Within PBEsol on HSE06 geometries, a Ga vacancy (charge +2; spin moment 1 μB; 3.4 Å into the GaN from the interface at the Ga face (0001) of GaN; nearest its centre are N at 0.7 Å, N at 1.7 Å and N at 1.8 Å) in a stack of Al2O3/GaN(0001) (remark: atoms' shifts narrowly missed their lab check; one small model of the interface; the glass has partly ordered; includes a wider rearrangement of the stack; atoms move off their sites) is found to have an initial-state Ga 2p binding-energy shift caused by the defect (one atom 3.3 Å from the defect's centre) of 0.41 eV, an initial-state N 1s binding-energy shift caused by the defect (one atom 3.3 Å from the defect's centre) of 0.08 eV and an initial-state Ga 2p binding-energy shift caused by the defect (one atom 3.4 Å from the defect's centre) of 0.61 eV.
A Ga vacancy with added 3 H (charge +3; spin moment 1 μB; 2.4 Å into the amorphous InGa3Zn2O8 from the interface; nearest its centre are In at 1.2 Å, O at 1.4 Å and H at 2.0 Å) in a stack of amorphous HfO2 on amorphous InGa3Zn2O8 was studied in PBEsol on HSE06 geometries (remark: atoms' shifts narrowly missed their lab check; one small model of the interface; includes a wider rearrangement of the stack; an unsure alignment; atoms move off their sites), where its initial-state Ga 2p binding-energy shift caused by the defect (one atom 3.8 Å from the defect's centre) equals 0.07 eV, its initial-state Zn 2p binding-energy shift caused by the defect (one atom 3.8 Å from the defect's centre) equals 0.33 eV, its initial-state O 1s binding-energy shift caused by the defect (one atom 4.0 Å from the defect's centre) equals 0.44 eV, its initial-state O 1s binding-energy shift caused by the defect (one atom 4.2 Å from the defect's centre) equals -0.01 eV, its initial-state O 1s binding-energy shift caused by the defect (one atom 4.4 Å from the defect's centre) equals 0.34 eV and its initial-state Zn 2p binding-energy shift caused by the defect (one atom 4.6 Å from the defect's centre) equals 0.37 eV.
Interstitial H (charge +1; 0.9 Å into the amorphous InGa3Zn2O8 from the interface; nearest its centre are H at 0.0 Å, O at 1.0 Å and O at 1.9 Å) in a stack of amorphous Al2O3/amorphous InGa3Zn2O8 heterostructure was studied in PBEsol on HSE06 geometries (remark: atoms' shifts narrowly missed their lab check; one small model of the interface), where its initial-state Ga 2p binding-energy shift caused by the defect (one atom 2.5 Å from the defect's centre, the higher in value of 2 sorts there) equals 0.41 eV, its initial-state Zn 2p binding-energy shift caused by the defect (one atom 2.9 Å from the defect's centre) equals 0.26 eV, its initial-state O 1s binding-energy shift caused by the defect (mean over 2 atoms 2.9 Å from the defect's centre) equals 0.20 eV, its initial-state O 1s binding-energy shift caused by the defect (one atom 3.0 Å from the defect's centre) equals 0.43 eV, its initial-state Ga 2p binding-energy shift caused by the defect (one atom 3.1 Å from the defect's centre) equals 0.15 eV and its initial-state O 1s binding-energy shift caused by the defect (one atom 3.2 Å from the defect's centre, the lower in value of 2 sorts there) equals 0.17 eV.